First-principles data

- amorphous oxide of In and Zn in the atomic ratio 2:1, In atom (bonded to 5 O at 2.08 to 2.23 Å), defect-free, quenched sample 8: r2SCAN with semicore states (remark: such values missed their lab check, which had only other elements; a learned potential made the glass) quadrupole coupling constant C_Q of ¹¹⁵In -168 MHz